Computed values

Formula & Symmetry & Functional & Result \\
\hline
CaCoN & P4/mmm & r²SCAN shifted to the HSE06 gap & calculated absorption onset relative to the band gap 0.00 eV; direct absorption edge (α = 10 μm⁻¹) 1.05 eV; limiting efficiency of a 0.5-micrometre-thick solar cell based on the direct absorption spectrum 25.2 % \\
RbLi2PaBr8 & No. 12 & r²SCAN+rVV10 shifted to the HSE06 gap & calculated absorption onset relative to the band gap 0.26 eV; direct absorption edge (α = 10 μm⁻¹) 3.95 eV; α at 589 nm (direct transitions only) 0.00 per μm; limiting efficiency of a 0.5-micrometre-thick solar cell based on the direct absorption spectrum 7.3 % \\
Na2TiGeS5 & No. 36 & r²SCAN shifted to the HSE06 gap & calculated absorption onset relative to the band gap 0.43 eV; direct absorption edge (α = 10 μm⁻¹) 2.87 eV; α at 589 nm (direct transitions only) 0.00 per μm; limiting efficiency of a 0.5-micrometre-thick solar cell based on the direct absorption spectrum 12.2 % \\
Ag2SnTeSe2 & No. 36 & r²SCAN+rVV10 shifted to the HSE06 gap & calculated absorption onset relative to the band gap 0.03 eV; direct absorption edge (α = 10 μm⁻¹) 1.74 eV; α at 589 nm (direct transitions only) 20 per μm; limiting efficiency of a 0.5-micrometre-thick solar cell based on the direct absorption spectrum 23.9 % \\
Cs3Au2F & No. 63 & r²SCAN shifted to the HSE06 gap & calculated absorption onset relative to the band gap 0.15 eV; direct absorption edge (α = 10 μm⁻¹) 3.11 eV; α at 589 nm (direct transitions only) 0.00 per μm; limiting efficiency of a 0.5-micrometre-thick solar cell based on the direct absorption spectrum 8.1 % \\
lanthanum yttrium sulfide & No. 11 & r²SCAN+rVV10 shifted to the HSE06 gap & calculated absorption onset relative to the band gap 0.93 eV; direct absorption edge (α = 10 μm⁻¹) 3.56 eV; α at 589 nm (direct transitions only) 0.030 per μm; limiting efficiency of a 0.5-micrometre-thick solar cell based on the direct absorption spectrum 6.8 % \\
RbNp2Cl6 & No. 2 & r²SCAN+rVV10 shifted to the HSE06 gap & calculated absorption onset relative to the band gap 0.11 eV; direct absorption edge (α = 10 μm⁻¹) 3.26 eV; α at 589 nm (direct transitions only) 0.00 per μm; limiting efficiency of a 0.5-micrometre-thick solar cell based on the direct absorption spectrum 11.5 % \\
RbMnP & P4/nmm & r²SCAN+rVV10 shifted to the HSE06 gap & calculated absorption onset relative to the band gap 0.03 eV; direct absorption edge (α = 10 μm⁻¹) 2.40 eV; α at 589 nm (direct transitions only) 3.4 per μm; limiting efficiency of a 0.5-micrometre-thick solar cell based on the direct absorption spectrum 22.9 % \\
C20H18N2O2S2 & P-1 & r²SCAN+rVV10 shifted to the HSE06 gap & calculated absorption onset relative to the band gap 0.03 eV; direct absorption edge (α = 10 μm⁻¹) 1.99 eV; limiting efficiency of a 0.5-micrometre-thick solar cell based on the direct absorption spectrum 23.1 % \\
Cs2CeBr4Cl2 & No. 12 & r²SCAN+rVV10 shifted to the HSE06 gap & calculated absorption onset relative to the band gap 0.22 eV; direct absorption edge (α = 10 μm⁻¹) 3.00 eV; α at 589 nm (direct transitions only) 0.00 per μm; limiting efficiency of a 0.5-micrometre-thick solar cell based on the direct absorption spectrum 6.4 % \\
BiCuP2Se6 & No. 163 & r²SCAN+rVV10 shifted to the HSE06 gap & calculated absorption onset relative to the band gap 0.12 eV; direct absorption edge (α = 10 μm⁻¹) 2.14 eV; α at 589 nm (direct transitions only) 7.9 per μm; limiting efficiency of a 0.5-micrometre-thick solar cell based on the direct absorption spectrum 24.4 % \\
CoC34O4 & R-3m & r²SCAN+rVV10 shifted to the HSE06 gap & calculated absorption onset relative to the band gap 0.18 eV; direct absorption edge (α = 10 μm⁻¹) 3.07 eV; α at 589 nm (direct transitions only) 3.8 per μm; limiting efficiency of a 0.5-micrometre-thick solar cell based on the direct absorption spectrum 19.6 % \\
In2AsP & P-4m2 & r²SCAN+rVV10 shifted to the HSE06 gap & calculated absorption onset relative to the band gap 0.06 eV; direct absorption edge (α = 10 μm⁻¹) 2.35 eV; α at 589 nm (direct transitions only) 7.4 per μm; limiting efficiency of a 0.5-micrometre-thick solar cell based on the direct absorption spectrum 27.1 % \\
PbBi2Te2S2 & R-3m & r²SCAN+rVV10 shifted to the HSE06 gap & calculated absorption onset relative to the band gap 0.48 eV; direct absorption edge (α = 10 μm⁻¹) 1.82 eV; α at 589 nm (direct transitions only) 22 per μm; limiting efficiency of a 0.5-micrometre-thick solar cell based on the direct absorption spectrum 19.8 % \\
CaNi2(P2O7)2 & P1 & r²SCAN+U shifted to the HSE06 gap & calculated absorption onset relative to the band gap 0.01 eV; direct absorption edge (α = 10 μm⁻¹) 1.14 eV; α at 589 nm (direct transitions only) 14 per μm; limiting efficiency of a 0.5-micrometre-thick solar cell based on the direct absorption spectrum 32.9 % \\
Rb2TlBi & No. 11 & r²SCAN shifted to the HSE06 gap + spin-orbit coupling & calculated absorption onset relative to the band gap 0.01 eV; direct absorption edge (α = 10 μm⁻¹) 1.11 eV; α at 589 nm (direct transitions only) 31 per μm; limiting efficiency of a 0.5-micrometre-thick solar cell based on the direct absorption spectrum 5.2 % \\
Tl2SiSe2S & C2/m & r²SCAN+rVV10 shifted to the HSE06 gap & calculated absorption onset relative to the band gap 0.08 eV; direct absorption edge (α = 10 μm⁻¹) 2.67 eV; α at 589 nm (direct transitions only) 0.00 per μm; limiting efficiency of a 0.5-micrometre-thick solar cell based on the direct absorption spectrum 16.1 % \\
ruthenium diselenide & No. 12 & r²SCAN+rVV10 shifted to the HSE06 gap & calculated absorption onset relative to the band gap 0.35 eV; direct absorption edge (α = 10 μm⁻¹) 1.44 eV; α at 589 nm (direct transitions only) 40 per μm; limiting efficiency of a 0.5-micrometre-thick solar cell based on the direct absorption spectrum 16.8 % \\
LaCrO4Br & No. 12 & r²SCAN shifted to the HSE06 gap & calculated absorption onset relative to the band gap 0.85 eV; direct absorption edge (α = 10 μm⁻¹) 2.82 eV; α at 589 nm (direct transitions only) 0.47 per μm; limiting efficiency of a 0.5-micrometre-thick solar cell based on the direct absorption spectrum 12.1 % \\
Sr3Th3PuN8 & No. 166 & r²SCAN shifted to the HSE06 gap & calculated absorption onset relative to the band gap 0.71 eV; direct absorption edge (α = 10 μm⁻¹) 2.82 eV; α at 589 nm (direct transitions only) 0.016 per μm; limiting efficiency of a 0.5-micrometre-thick solar cell based on the direct absorption spectrum 10.0 % \\
HgAlIO6 & No. 163 & r²SCAN shifted to the HSE06 gap & calculated absorption onset relative to the band gap 0.96 eV; direct absorption edge (α = 10 μm⁻¹) 4.26 eV; α at 589 nm (direct transitions only) 0.00 per μm; limiting efficiency of a 0.5-micrometre-thick solar cell based on the direct absorption spectrum 0.9 % \\
Cs3NaU3Se8 & No. 166 & r²SCAN+rVV10 shifted to the HSE06 gap & calculated absorption onset relative to the band gap 0.09 eV; direct absorption edge (α = 10 μm⁻¹) 2.39 eV; α at 589 nm (direct transitions only) 0.00 per μm; limiting efficiency of a 0.5-micrometre-thick solar cell based on the direct absorption spectrum 15.1 % \\
RbKAs2P & No. 69 & r²SCAN+rVV10 shifted to the HSE06 gap & calculated absorption onset relative to the band gap 0.44 eV; direct absorption edge (α = 10 μm⁻¹) 1.56 eV; limiting efficiency of a 0.5-micrometre-thick solar cell based on the direct absorption spectrum 20.9 % \\
CaFe4(PO4)4 & No. 1 & r²SCAN+U shifted to the HSE06 gap & calculated absorption onset relative to the band gap 0.22 eV; direct absorption edge (α = 10 μm⁻¹) 4.13 eV; α at 589 nm (direct transitions only) 1.6 per μm; limiting efficiency of a 0.5-micrometre-thick solar cell based on the direct absorption spectrum 10.4 % \\
MgCuAs & No. 62 & r²SCAN shifted to the HSE06 gap & calculated absorption onset relative to the band gap 0.18 eV; direct absorption edge (α = 10 μm⁻¹) 1.93 eV; α at 589 nm (direct transitions only) 19 per μm; limiting efficiency of a 0.5-micrometre-thick solar cell based on the direct absorption spectrum 10.2 % \\
RbSc5Se8 & No. 12 & r²SCAN+rVV10 shifted to the HSE06 gap & calculated absorption onset relative to the band gap 0.44 eV; direct absorption edge (α = 10 μm⁻¹) 2.80 eV; α at 589 nm (direct transitions only) 0.079 per μm; limiting efficiency of a 0.5-micrometre-thick solar cell based on the direct absorption spectrum 12.9 % \\
Ba7Rh(BO3)6 & No. 148 & r²SCAN shifted to the HSE06 gap & calculated absorption onset relative to the band gap 0.25 eV; direct absorption edge (α = 10 μm⁻¹) 2.27 eV; α at 589 nm (direct transitions only) 2.8 per μm; limiting efficiency of a 0.5-micrometre-thick solar cell based on the direct absorption spectrum 17.7 % \\
Li2Fe2TiO5 & No. 1 & r²SCAN+U shifted to the HSE06 gap & calculated absorption onset relative to the band gap 0.27 eV; direct absorption edge (α = 10 μm⁻¹) 2.56 eV; α at 589 nm (direct transitions only) 0.36 per μm; limiting efficiency of a 0.5-micrometre-thick solar cell based on the direct absorption spectrum 16.7 % \\
Rb2US4 & No. 139 & r²SCAN shifted to the HSE06 gap + spin-orbit coupling & calculated absorption onset relative to the band gap 0.14 eV; direct absorption edge (α = 10 μm⁻¹) 1.40 eV; α at 589 nm (direct transitions only) 12 per μm; limiting efficiency of a 0.5-micrometre-thick solar cell based on the direct absorption spectrum 28.8 % \\
C17H14O & No. 2 & r²SCAN+rVV10 shifted to the HSE06 gap & calculated absorption onset relative to the band gap 0.02 eV; direct absorption edge (α = 10 μm⁻¹) 3.79 eV; α at 589 nm (direct transitions only) 0.00 per μm; limiting efficiency of a 0.5-micrometre-thick solar cell based on the direct absorption spectrum 6.4 % \\
CuAu-ordered GaSb0.5As0.5 & No. 115 & r²SCAN+rVV10 shifted to the HSE06 gap & calculated absorption onset relative to the band gap 0.10 eV; direct absorption edge (α = 10 μm⁻¹) 2.06 eV; α at 589 nm (direct transitions only) 12 per μm; limiting efficiency of a 0.5-micrometre-thick solar cell based on the direct absorption spectrum 20.0 % \\
MgBeSn2P4 & No. 82 & r²SCAN shifted to the HSE06 gap & calculated absorption onset relative to the band gap 0.13 eV; direct absorption edge (α = 10 μm⁻¹) 2.77 eV; α at 589 nm (direct transitions only) 2.2 per μm; limiting efficiency of a 0.5-micrometre-thick solar cell based on the direct absorption spectrum 20.9 % \\